Computed values

## monoclinic zirconia (P2$_1$/c), Hf$_{\mathrm{Zr}}$–F$_{\mathrm{O}}$ pair, charge 0, spin 1/2, on the O site with 3 Zr at a mean 2.09 Å, about C1 symmetry, nucleus: Zr with 6 O at 2.12 to 2.26 Å and 1 F at 2.23 Å, with the most spin
HSE06 results
remark: hardly checked against measurements for such a metal; much of the isotropic part may be the PAW potential's error; the isotropic part is numerically unsure by about 3 MHz; the orbital term is left out, and may be large; the isotropic part lacks core polarization
isotropic ⁹¹Zr hyperfine coupling a: 80.4 MHz